First-principles data

monoclinic RbKLiAs (No. 11)
functional: DFT (r2SCAN)
remark: doubtful
harmonic mean of the directional hole effective masses: 4.233 m0

tetragonal Cs2SbOF5 (No. 107)
functional: AM05
me*: 0.84 m0